{"formula": "3C-SiC", "sg": "F-43m", "case": "Au on Si's site, 3C polytype, charge 0, spin 3/2, about Td symmetry, nucleus: Au with 4 C at 2.12 to 2.13 Å, part of the defect and with the most spin", "xc": "r2SCAN on HSE06 geometries", "remark": "transition-metal guests' couplings missed their lab check; the orbital term is left out, and may be large", "A_iso(¹⁹⁷Au) [MHz]": -70.2, "gold-197 anisotropic hf parameter b (A∥ = a + 2b) [MHz]": 0.00}
{"formula": "antiferrodistortive SrTiO3", "case": "Au_Ti defect, charge 0, spin 1/2, about C1 symmetry, nucleus: Au with 6 O at 1.98 to 2.15 Å, part of the defect and with the most spin", "xc": "r2SCAN on HSE06 geometries", "remark": "transition-metal guests' couplings missed their lab check; this charge is never the stable one; some of the distortion may be the host's own; the orbital term is left out, and may be large", "A_iso(¹⁹⁷Au) [MHz]": -40.7, "gold-197 anisotropic hf parameter b (A∥ = a + 2b) [MHz]": 18.6}